Simulation summary

Be-doped polar orthorhombic HfO2 (Pca2₁) with Be on 3.12% of cation sites and charge-compensating vacancies on 1.56% of O sites, ε = -2% (biaxial), (001) film, Hf31BeO63 SQS supercell, uniform P reversal along the tetragonal-mediated path by DFT (r2SCAN) (remark: not checked against measurements; the tetragonal structure is distorted) → polarization reversal barrier 59.3 meV per formula unit, relative energy of the reversed state (initial state = 0, dopants not redistributed) 6.0 meV per formula unit, half the switched polarization along c 54.2 μC/cm²
amorphous HfO2 on amorphous InGa3Zn2O8, In atom (bonded to 5 O at 2.05 to 2.26 Å; 2.3 Å from the defect's centre; 1.3 Å into the amorphous InGa3Zn2O8 from the interface) at an O vacancy with added 2 F (charge 0; 0.3 Å into the amorphous HfO2 from the interface) in a stack by HSE06 ΔSCF (remark: atoms' shifts narrowly missed their lab check; one small model of the interface) → In 3d core-level shift relative to the same atom in the defect-free structure 0.19 eV
rutile SnO2, Sb(Sn)–Al(Sn) complex, charge +1, spin 1/2, about C1 symmetry, nucleus: Sn with 6 O at 2.03 to 2.22 Å, 2.22 Å from the atom with the most spin, the higher in isotropic coupling's size of 2 such by r2SCAN on HSE06 geometries → net unpaired spin inside the atomic Voronoi polyhedron -0.007 electrons
a single Rh adatom on one layer of pseudomorphic Co on Rh(111) by DFT (PBEsol) (remark: the same calculation in r2SCAN+rVV10 missed its lab check on metal adatoms; a lower site may have been missed; it's partly embedded in the top layer; the added element's arrangement is assumed) → adatom binding energy relative to the free atom (negative = bound) -6.013 eV
reaction in which the HF2⁻ anion, accompanied by the NH4⁺ cation, splits the Si–O bond of Si(OSiH3)(CH3)2–OSiH3 (a cluster model of a low-permittivity organosilicate) in water, associative reaction path, 1 M etchant as a preformed complex, 3 added explicit waters by ωB97M-V/C-PCM//B3LYP-D4 (remark: this method missed its lab check) → ΔG(separated reactants → reactant complex) at 25 °C 35.2 kJ/mol, ΔG‡(TS1) vs. separated reactants (Si–F formation + H transfer, 25 °C) 78.7 kJ/mol, G(adduct intermediate) − G(separated reactants) at 25 °C 68.8 kJ/mol, ΔG(separated reactants → TS2) for Si–O bond cleavage with 2 transfers of H at 25 °C 87.2 kJ/mol, Gibbs free energy of the product complex relative to the separated reactants at 25 °C 42.1 kJ/mol
gas-phase exchange SiH2Cl2 + SiH4 = 2 SiH3Cl by transition-state theory with Eckart tunneling on PW6B95-D3(BJ)//ωB97X-D3(BJ) (remark: not checked against measurements) → log10 of the high-pressure-limit rate constant (cm³ molecule⁻¹ s⁻¹) at 100 °C -36.1, log10 of the high-pressure-limit rate constant (cm³ molecule⁻¹ s⁻¹) at 200 °C -31.1, log10 of the high-pressure-limit rate constant (cm³ molecule⁻¹ s⁻¹) at 300 °C -27.8, log10 of the high-pressure-limit rate constant (cm³ molecule⁻¹ s⁻¹) at 400 °C -25.5
rhombohedral Bi2Te3 (R-3m), Br(Te) defect, lattice site of multiplicity 3 and Wyckoff letter a, bonded to 6 Bi, bond lengths averaging 3.27 Å by hybrid DFT (HSE06) (remark: this method missed its lab check) → maximum stable charge state 1 e, lowest stable charge state q 0.00 e
tetragonal (P42/nmc) HfO2 with La on 9.38% of the cation sites and V on 9.38% of the cation sites, stress-free, one quasi-random Hf26La3V3O64 cell by DFT (PBEsol) (remark: not checked against measurements; the tetragonal cell is distorted, and is tetragonal only on average) → mean optical dielectric constant 5.35
(111) surface of silicon with every outermost atom terminated by a single hydrogen atom, etch step (*Si)3SiH + NF2(g) → (*Si)3Si• + NHF2(g) (NF2• taking H), supercell cross-section 1.15 nm² by r2SCAN+rVV10 → μ⊥(TS) − μ⊥(initial surface) per cell, positive toward the vacuum -0.18 e Å, partial atomic charge (Hirshfeld) of the reacting Si in the transition structure 0.04 e, partial atomic charge (Hirshfeld) of the reacting H in the transition structure -0.03 e, partial atomic charge (Hirshfeld) of the reacting N in the transition structure 0.10 e, change in perpendicular dipole moment per cell from the starting surface to the end of the step (positive towards the vacuum, any evolved gas removed) 0.00 e Å
polar orthorhombic Hf0.5Zr0.5O2 with Ce substituting for 6.25% of the cations, ε = +3% (biaxial), (001) film, Hf15Zr15Ce2O64 SQS supercell, uniform P reversal along the tetragonal-mediated path by r2SCAN+rVV10 (remark: the tetragonal structure is no minimum here, so the path may pass by others) → average volume per cation in the transition-state structure 35.66 Å³, calculated energy gap (at the transition state) 2.4 eV
ZrO2(-111) (monoclinic, hydroxylated, bridging OH at 4.5 nm⁻²), Sn atom (bonded to 4 N, and to O of the surface) of intact adsorbed Sn(NMe2)4, surface coverage 0.75 nm⁻² by PBEsol ΔSCF on r2SCAN+rVV10 geometries (remark: not checked against measurements; a bond of the surface opens) → chemical shift of the Sn 3d5/2 binding energy relative to Sn bonded to 4 N in gaseous Sn(NMe2)4 -0.55 eV
wurtzite AlN, N(i)–Y(Al) complex, charge +1, spin 1, about C1 symmetry, nucleus: N with 1 N at 1.25 Å, 2 Al at 1.81 to 2.30 Å and 1 Y at 2.31 Å, part of the defect and with the most spin by PBEsol on HSE06 geometries → ¹⁴N isotropic hyperfine coupling constant 8.81 MHz, ¹⁴N dipolar HFCC A_dip (A∥ = A_iso + 2A_dip) -11.5 MHz, CQ(¹⁴N) -0.56 MHz, net unpaired spin inside the atomic Voronoi polyhedron 0.858 electrons
single Ni atom adsorbed on Al(111) at a biaxial strain of −1.5% by r2SCAN+rVV10 → distance to the closest Al atom at the transition state for the easiest surface hop 2.24 Å, adatom height at the transition state of the easiest hop, relative to the clean surface's outermost atom 1.50 Å, magnitude of the Hirshfeld atomic spin population N↑ − N↓ of the adatom at the easiest hop's saddle point 0.00 μ_B
rearranged form of amorphous Si3N4 with F and NH, one impact of a neutral 25 eV H atom, incident along the normal, on a line that passes 1.77 Å from H 0.7 Å above the top and 1.30 Å from N at the top, slab at 0 K, at the moment of the greatest force on the projectile by RPBE on r2SCAN geometries (remark: not checked against measurements; one trajectory, not a mean; a learned potential made the glass) → potential energy U, with U = 0 for the slab at rest and the projectile infinitely far away 15.76 eV
amorphous In-Zn oxide (In:Zn = 2:1), Zn atom (bonded to 4 O; 2.73 Å from the defect) at an O vacancy (charge +2; the missing O was bonded to 2 In and 1 Zn; nearest metals Zn at 1.5 Å, In at 2.1 Å, Zn at 2.7 Å, In at 2.9 Å and Zn at 3.1 Å) by LAK on r2SCAN geometries (remark: such values missed their lab check; a learned potential made the glass) → C_Q(⁶⁷Zn) -14.3 MHz
amorphous In-Ga-Zn oxide (In:Ga:Zn = 1:1:2), In atom (bonded to 5 O; 3.97 Å from the defect) at an O vacancy holding one H (charge -1; as H on metal; the missing O was bonded to 1 In, 1 Ga and 2 Zn; nearest metals In at 2.0 Å, Zn at 2.0 Å, Zn at 2.1 Å, Ga at 2.2 Å and Zn at 3.4 Å) by HSE06 on r2SCAN geometries (remark: such values missed their lab check, which had only other elements; a learned potential made the glass; metals trap two of the electrons, and in HSE06 such forms are almost never as stable as charge +1; the sign means little, as η is near 1) → C_Q (e²qQ/h) of ¹¹⁵In 170 MHz